Simulation summary

With HSE06-D3(BJ)//r²SCAN+rVV10, we obtain for the etch step Br2(g) → Br (on 1 Mg) + Br (on 1 O) (Br2 breaking its Br-Br bond) on MgO(100) (clean surface) (1.41 nm² surface cell) (remark: the product is barely a minimum) a calculated post-reaction thin-slab bandgap (products adsorbed, surface states included) of 1.71 eV.